{"compound": "cyclo[C(CHCH₂)CHCHCHCH]* + * → cyclo[C(CHCH)CHCHCHCH]* + H* over Ir(211)", "method": "optB88-vdW//rev-vdW-DF2", "remark": "not checked against measurements", "reaction energy (each species adsorbed separately) [eV]": 0.19}
{"compound": "a 6-atom Cu cluster on TiN(111), with a full layer of O in the places of the next N", "system": "lowest form found, unreacted with the surface", "method": "RPBE", "remark": "the same calculation in r2SCAN+rVV10 missed its lab check; an idealized termination", "binding energy per atom against isolated adatoms (positive if bound) [eV]": 0.90, "energy to detach one atom as an isolated adatom [eV]": 1.60, "energy per atom relative to the bulk metal [eV]": 1.06, "binding energy per atom against free atoms (positive if bound) [eV]": 1.98, "energy to split into adsorbed clusters of 4 and 2 atoms [eV]": 1.72, "energy to split into adsorbed clusters of 3 and 3 atoms [eV]": 0.93}
{"compound": "O vacancy with added F near the amorphous Al₂O₃/amorphous InGaZnO₄ interface", "system": "1.5 Å from interface 1 on the amorphous InGaZnO₄ side", "method": "r2SCAN", "remark": "one site in one model; a nearby site is lower; a lower state of another sort isn't counted; a lower structure may be missing; includes a wider rearrangement of the stack; not checked against measurements", "binding energy (positive if bound) relative to interstitial F 6.3 Å into the amorphous InGaZnO4 (Fermi level at the CBM of amorphous InGaZnO4) [eV]": 1.92}
{"compound": "bare amorphous InGaZnO4", "system": "Cl atom (bonded to Mo, and to In of the surface) of intact adsorbed MoO2Cl2, coverage 0.86 per nm²", "method": "HSE06 ΔSCF on r²SCAN+rVV10 geometries", "remark": "its lab check passed, but had no case like this; one small patch, and a learned potential made the glass; partly dissociated, with a bond stretched by over 18%; at best metastable, as a reacted form is lower", "core-level Cl 2p3/2 binding energy (from the vacuum level of the adsorbate-free surface, calibrated to one measured line) [eV]": 204.96}
{"compound": "bare Ru(0001)", "system": "reaction [C2H5O]* + Hf(MeCp)2Me(OMe) → Me* + [C2H5O]Hf(MeCp)2(OMe) (Hf(MeCp)2Me(OMe) = methoxo(methyl)bis(methylcyclopentadienyl)hafnium) at a full inhibitor layer of ethanol (bound by EtOH → C2H5O* + ½ H2; 5.7 per nm²), 1.57 nm² cell", "method": "optB88-vdW//r²SCAN+rVV10", "remark": "not checked against measurements", "reaction energy (from the separated reactants to the adsorbed products) [eV]": -0.54}
{"compound": "reaction 7 AlH3(N(CH3)3)(g) + Ta(CH3)3Cl2(g) → Al3Ta(s) + 3 AlH2(CH3)(g) + AlHCl2(g) + 7 N(CH3)3(g) + 7 H2(g)", "method": "RPBE//rev-vdW-DF2", "remark": "this method missed its lab check, putting depositions too far uphill", "electronic reaction energy [eV]": -0.72, "reaction free energy with each gas at 1 bar (200 °C) [eV]": -7.56, "reaction free energy with each gas at 1 bar (300 °C) [eV]": -8.86, "reaction free energy with each gas at 1 bar (400 °C) [eV]": -10.16}
{"compound": "gas-phase reaction AlMe2F → AlMeF + Me", "method": "a collision-limit estimate on r²SCAN-D4//PBE0-D3(BJ)", "remark": "not checked against measurements", "log10 of an upper bound on the high-pressure rate constant in s⁻¹ (200 °C)": -17.9, "log10 of an upper bound on the high-pressure rate constant in s⁻¹ (300 °C)": -11.7, "log10 of an upper bound on the high-pressure rate constant in s⁻¹ (400 °C)": -7.3}
{"compound": "wurtzite gallium nitride", "space_group": "P6₃mc", "system": "Va_N–Sc_Ga complex, net spin moment: 0 μB for charge +1, 1 μB for charge 0", "method": "r²SCAN + one-dimensional multiphonon theory with HSE06 coupling", "remark": "the carrier changes its orbital on the way; other routes probably dominate; such values missed their lab check badly, and real capture can be far faster", "direct multiphonon capture cross-section at 300 K (electron capture at charge +1) [cm²]": 5.8e-17, "direct multiphonon capture cross-section at 300 K (hole capture at charge 0) [cm²]": 2.3e-23}